Simulation summary

SnPb5S3Se3 in P3m1, No. 156, N incorporated on the S sublattice (N_S) (site 1 of 3), 1-in-9 replacement
functional: PBEsol
remark: doubtful
total spin moment per cell: 0.253 μB
largest local magnetic moment (spin contribution): 0.027 μB

B3P2As in P3m1, No. 156, neutral vacant P site (Va_P) (site 1 of 2), supercell of 24 atoms
functional: N12
remark: doubtful: the cell, or its vacuum, may be too small for this result
total spin moment per cell: 0.999 μB
largest local magnetic moment (spin contribution): 0.311 μB

cubic BaSnO3 in Pm-3m, Ru substituting for Sn, 1 in 8
functional: vdW-DF-cx
total spin moment per cell: 2.074 μB
largest local magnetic moment (spin contribution): 1.399 μB

Mo2Ru3Ni intermetallic in P-6m2, No. 187, W incorporated on the Mo sublattice (W_Mo), 25% W substitution
functional: HSE06
remark: doubtful
total spin moment per cell: 2.266 μB
largest local magnetic moment (spin contribution): 0.997 μB

InGaZnO4 in R3m, Au substituting for In, 1 in 4
functional: r2SCAN
total spin moment per cell: 2 μB
largest local magnetic moment (spin contribution): 0.903 μB

α-V2O5 in Pmmn, No. 59, Na incorporated on the vanadium sublattice (Na_V), 1-in-8 replacement
functional: LDA
total spin moment per cell: 0.000 μB
largest local magnetic moment (spin contribution): 0.000 μB

FeAsO4 in C2, Co substituting for Fe, 1 in 4
functional: SCAN+rVV10
total spin moment per cell: 1 μB
largest local magnetic moment (spin contribution): 4.056 μB

Zn2HgS2Te in P3m1, No. 156, P incorporated on the Te sublattice (P_Te) (next to 4 Zn), 1-in-8 replacement
functional: PBEsol
remark: doubtful
total spin moment per cell: 0.331 μB
largest local magnetic moment (spin contribution): 0.048 μB

TiSi2-type Al2Ru, Co incorporated on the Al sublattice (Co_Al), 1-in-16 replacement
functional: PBEsol+U
remark: doubtful: the moment doesn't fit the electron count, so bands are partly filled on this k-mesh
total spin moment per cell: 3.393 μB
largest local magnetic moment (spin contribution): 2.282 μB

MoSTe in P3m1, neutral Mo-on-Te antisite (site 1 of 3), 36-atom cell
functional: LDA
remark: doubtful: the moment doesn't fit the electron count, so bands are partly filled on this k-mesh
total spin moment per cell: 0.922 μB
largest local magnetic moment (spin contribution): 0.582 μB

YWN3 in Pmc21, neutral N interstitial, 30-atom cell
functional: r2SCAN
total spin moment per cell: 1 μB
largest local magnetic moment (spin contribution): 0.253 μB

HfZrO4 in I41md, Sb substituting for Hf, 1 in 4
functional: r2SCAN
total spin moment per cell: 1 μB
largest local magnetic moment (spin contribution): 0.197 μB

AlBN2 in P-4m2, No. 115, neutral vacant Al site (Va_Al), supercell of 32 atoms
functional: PBEsol
remark: doubtful
total spin moment per cell: 0.188 μB
largest local magnetic moment (spin contribution): 0.042 μB

Sr2TiO3F2 in P4/nmm, V substituting for Ti, 25% V
functional: PBEsol
total spin moment per cell: 0.920 μB
largest local magnetic moment (spin contribution): 0.658 μB

AuPO4 in C2/c, No. 15, Pt incorporated on the Au sublattice (Pt_Au), 1-in-6 replacement
functional: r2SCAN
total spin moment per cell: 1 μB
largest local magnetic moment (spin contribution): 0.505 μB

KNaNb2O6 in Pm, N substituting for O (site 1 of 6), 1 in 24
functional: PBEsol
total spin moment per cell: 1 μB
largest local magnetic moment (spin contribution): 0.554 μB

sodium scandium chromium selenide Na2ScCrSe4 in P2/m, No. 10, S incorporated on the Se sublattice (S_Se) (next to 1 Cr, 3 Na and 2 Sc), 1-in-16 replacement
functional: LDA
total spin moment per cell: 12 μB
largest local magnetic moment (spin contribution): 2.986 μB

Ga2Zn3Ge3N8 in P-4, No. 81, C incorporated on the N sublattice (C_N) (next to 1 Ga, 2 Ge and 1 Zn), 1-in-16 replacement
functional: r²SCAN+rVV10
total spin moment per cell: 1 μB
largest local magnetic moment (spin contribution): 0.327 μB

CoPO4 in Pnma, As substituting for P, 12.5% As
functional: PBEsol
remark: not the ground state; doubtful: the moment doesn't fit the electron count, so bands are partly filled on this k-mesh
total spin moment per cell: 31.4 μB
largest local magnetic moment (spin contribution): 2.876 μB

rubidium gallium hafnium oxide RbGaHf2O6 in P4/mmm, No. 123, neutral Ga-on-Hf antisite defect (Ga_Hf), supercell of 30 atoms
functional: PBEsol
total spin moment per cell: 0.999 μB
largest local magnetic moment (spin contribution): 0.218 μB

MoO3-II in P21/m, No. 11, Si incorporated on the O sublattice (Si_O) (site 3 of 3), 1-in-24 replacement
functional: rVV10
remark: doubtful
total spin moment per cell: 0.444 μB
largest local magnetic moment (spin contribution): 0.053 μB

Ba3SiO5 in I4/mcm, Ge substituting for O (next to 6 Ba), 1 in 20
functional: r²SCAN+rVV10
total spin moment per cell: 2 μB
largest local magnetic moment (spin contribution): 0.996 μB

Cu2InAlS2Se2 in C2, As substituting for Se, 1 in 10
functional: mBEEF
total spin moment per cell: 0.998 μB
largest local magnetic moment (spin contribution): 0.161 μB

barium tungsten oxide Ba2WO5 in Pnma, No. 62, Mg incorporated on the W sublattice (Mg_W), 1-in-4 replacement
functional: r²SCAN+rVV10
total spin moment per cell: 4 μB
largest local magnetic moment (spin contribution): 0.882 μB

Pt3VS2Se6, Rh incorporated on the Pt sublattice (Rh_Pt) (site 3 of 3) in a sheet, 16.7% Rh substitution
functional: mBEEF
total spin moment per cell: 1 μB
largest local magnetic moment (spin contribution): 1.379 μB

Zn3MgS2Se2 in P3m1, No. 156, Ag incorporated on the Zn sublattice (Ag_Zn) (site 4 of 6), 1-in-18 replacement
functional: DD-RSH-CAM
remark: doubtful
total spin moment per cell: 0.000 μB
largest local magnetic moment (spin contribution): 0.000 μB

MnSr2Si2O7 in P-421m, No. 113, neutral vacant O site (Va_O) (site 1 of 3), supercell of 48 atoms
functional: r²SCAN+rVV10
total spin moment per cell: 20 μB
largest local magnetic moment (spin contribution): 4.206 μB

pyrite-type GeN2, Mg incorporated on the Ge sublattice (Mg_Ge), 25% Mg substitution
functional: TASK
remark: doubtful: the moment doesn't fit the electron count, so bands are partly filled on this k-mesh
total spin moment per cell: 1.754 μB
largest local magnetic moment (spin contribution): 0.120 μB

MgS2O7 in P-1, No. 2, Au incorporated on the Mg sublattice (Au_Mg) (site 1 of 2), 1-in-4 replacement
functional: r²SCAN+D3(BJ)
total spin moment per cell: 1 μB
largest local magnetic moment (spin contribution): 0.610 μB

potassium barium antimonide KBaSb in F-43m, No. 216, Te incorporated on the Sb sublattice (Te_Sb), 1-in-8 replacement
functional: PBEsol
remark: doubtful: the moment doesn't fit the electron count, so bands are partly filled on this k-mesh
total spin moment per cell: 0.750 μB
largest local magnetic moment (spin contribution): 0.021 μB

Cd2Ge2P3As in C2, No. 5, Si incorporated on the As sublattice (Si_As), 1-in-4 replacement
functional: mBJ
total spin moment per cell: 1 μB
largest local magnetic moment (spin contribution): 0.199 μB

AgNCO in Cmcm, No. 63, Cr incorporated on the Ag sublattice (Cr_Ag), 1-in-8 replacement
functional: vdW-DF
remark: doubtful: the moment doesn't fit the electron count, so bands are partly filled on this k-mesh
total spin moment per cell: 4.836 μB
largest local magnetic moment (spin contribution): 3.917 μB